Simulation summary

r²SCAN predicts that Fe2Zn in Cmcm, No. 63 has a resistivity times mean free path along worst axis of 12.4 ×10⁻¹⁶ Ω m² and a spin polarisation of current of 75 %.
r2SCAN+rVV10 predicts that C13H16N2O6 in P-1, No. 2 has an electrons per atom (filled shells, C 2p) of 2.7, a band centre from the valence band top (filled shells, C 2p) of -4.82 eV, an electrons per atom (filled shells, H 1s) of 0.7, a band centre from the valence band top (filled shells, H 1s) of -4.78 eV, an electrons per atom (filled shells, O 2p) of 4.4 and a band centre from the valence band top (filled shells, O 2p) of -3.78 eV.
r²SCAN predicts that NdCuS2 in P21/c, No. 14 has a field gradient Vzz (Cu) of 1.68 ×10²¹ V/m², a field gradient's asymmetry (Cu) of 0.40, a quadrupole coupling size (Cu) of 8.94 MHz and a highest NQR line (Cu) of 4.58 MHz.
r2SCAN+U predicts that Mg14FeCrO16 in Pmmm, No. 47 has a gap slope with pressure of -26.1 meV/GPa, a calculated gap slope with log volume of 4.35 eV, a log moment slope with log volume of 0.08 and a hydrostatic bulk modulus of 166 GPa.
r²SCAN gives SrZnOS in Cmc21 a volume of 19 Å³ per atom.
r2SCAN+rVV10 predicts that C6H4O2NI in P21, No. 4 has a distance to the next valence band of 0.00 eV.
r2SCAN shifted to the HSE06 gap gives Ba5V3O12F apatite a refractive index at long wavelengths of 1.85, an electronic permittivity of 3.42, a refractive index at 589 nm of 1.89, a birefringence at long wavelengths of 0.002, a birefringence at 589 nm of 0.003 and a Abbe number of 35.
r2SCAN+rVV10 predicts that HgInTeI in P3m1, No. 156 has a volume of 36 Å³ per atom.
r²SCAN predicts that Hf2TiNi3PdAs4 in Pm, No. 6 has an electrons per atom (filled shells, Pd 4d) of 9.2, a band centre from the Fermi level (filled shells, Pd 4d) of -3.94 eV, an electrons per atom (filled shells, As 4s) of 1.5, a band centre from the Fermi level (filled shells, As 4s) of -12.41 eV, an electrons per atom (filled shells, As 4p) of 3.8 and a band centre from the Fermi level (filled shells, As 4p) of -4.54 eV.
r2SCAN shifted to the HSE06 gap gives La(SeO3)F in P21/c a refractive index at long wavelengths of 1.83, an electronic permittivity of 3.36, a refractive index at 589 nm of 1.86, a birefringence at long wavelengths of 0.066, a birefringence at 589 nm of 0.070 and a Abbe number of 42.
r²SCAN predicts that PrCo3P2 in Pmmn, No. 59 has a states at the Fermi level of 0.49 per eV per atom.
r²SCAN predicts that Hf6MnGa2 in P-62m, No. 189 has a volume of 19 Å³ per atom.
r²SCAN predicts that Ba2LaZn6 in P6/mmm, No. 191 has an interband ε2 (0.5 eV) of 67, an interband ε2 (0.75 eV) of 51, an interband ε2 (1 eV) of 42, an interband ε2 (1.25 eV) of 28, an interband ε2 (1.5 eV) of 15 and an interband ε2 (2 eV) of 8.1.
r²SCAN predicts that Ta6FeGa2 in P-62m, No. 189 has an electrons per atom (filled shells, Ta 5d) of 4.0, a band centre from the Fermi level (filled shells, Ta 5d) of -2.18 eV, an electrons per atom (filled shells, Fe 3d) of 6.8, a band centre from the Fermi level (filled shells, Fe 3d) of -2.31 eV, an electrons per atom (filled shells, Ga 4s) of 1.1 and a band centre from the Fermi level (filled shells, Ga 4s) of -7.30 eV.
r2SCAN+rVV10 predicts that Ce2At3Br3 in P-6 has an energy of formation of -1.8 eV per atom.
r²SCAN predicts that Ca2Pt2In in C2/c, No. 15 has a plasma frequency of 2.77 eV, a rms Fermi velocity of 4.56 ×10⁵ m/s, a resistivity times mean free path of 33.0 ×10⁻¹⁶ Ω m², a lowest plasma frequency of 2.38 eV, a highest plasma frequency of 3.35 eV and a resistivity times mean free path along best axis of 26.9 ×10⁻¹⁶ Ω m².
r2SCAN+rVV10 predicts that SrBiBSe4 in C2/m, No. 12 has a quadrupole coupling size (Bi) of 400 MHz, a highest NQR line (Bi) of 65.3 MHz, a field gradient Vzz (B) of 2.72 ×10²¹ V/m², a field gradient's asymmetry (B) of 0.01, a quadrupole coupling size (B) of 2.67 MHz and a highest NQR line (B) of 1.34 MHz.
r2SCAN+rVV10 gives NaBr3 in Pnma, No. 62 an electrons per atom (filled shells, Br 4p) of 5.3 and a band centre from the valence band top (filled shells, Br 4p) of -1.68 eV.
r2SCAN+rVV10 gives Cu3SiTe4 in I-42m a bulk modulus of 64 GPa.
r²SCAN gives K3NaZr2O6 in C2/m an electrons per atom (filled shells, K 3p) of 6.0, a band centre from the valence band top (filled shells, K 3p) of -12.08 eV, an electrons per atom (filled shells, Zr 4d) of 1.8, a band centre from the valence band top (filled shells, Zr 4d) of -2.25 eV, an electrons per atom (filled shells, O 2p) of 5.1 and a band centre from the valence band top (filled shells, O 2p) of -1.26 eV.
r²SCAN predicts that Nb3AsS3 in P63/m, No. 176 has a permittivity at 633 nm (ε1) of 8.8 and a permittivity at 633 nm (ε2) of 14.
r²SCAN gives BaHf4(PO4)6 in R-3 an electrons per atom (filled shells, Ba 5p) of 6.0, a band centre from the valence band top (filled shells, Ba 5p) of -10.44 eV, an electrons per atom (filled shells, Hf 5d) of 1.7, a band centre from the valence band top (filled shells, Hf 5d) of -3.80 eV, an electrons per atom (filled shells, P 3p) of 1.0 and a band centre from the valence band top (filled shells, P 3p) of -4.92 eV.
r²SCAN predicts that Ru6Al5Si in Cmmm, No. 65 has a reflectance (450 nm) of 35 %, a reflectance (550 nm) of 22 %, a reflectance (633 nm) of 43 % and a reflectance (650 nm) of 55 %.
r²SCAN gives KHC4O4Cl2 in P1 an energy above hull of 246 meV/atom, a cohesive energy of 4.88 eV/atom and a density of 2.11 g/cm³.